First-principles data

We ran BEEF-vdW, on RPBE's structures on the (001) surface of Hf10CuC8S4 (P2/m) (slab: large) and found that its adsorption energy of F by BEEF-vdW is 0.65 eV.